BaLuP2O8 in P-3m1, pressure: 8 GPa by HSE06 => mean atomic volume 14.4 Å3/atom
ZnNiPd6 in P4/mmm by MACE-MPA-0 (machine-learned potential) => mean atomic volume 14.7 Å3/atom
Y4Ag3Zn in P4/mmm, biaxial ε∥ = -2%, (001) plane by r2SCAN => mean atomic volume 23.1 Å3/atom
MgTl2CdF6 in P4/mmm by PBEsol => mean atomic volume 15.3 Å3/atom